Formula; Symmetry; System; Theory; Result
VPtS4; P2/m; at 6 GPa; PBEsol; "lattice constant a 4.850 Å; cell length b 3.337 Å; lattice parameter c 5.883 Å; density 6.527 g/cm³; mean nearest-neighbour (NN) spacing 2.339 Å; average S-site bond length (3 nearest neighbors) 2.354 Å"
lithium niobium oxide LiNbO3; P4mm; [001], [110] shear strain component = +2.25%; MACE-MPA-0 (machine-learned potential); lowest ω_opt(Γ) (< 0 if imaginary) 185.7 cm⁻¹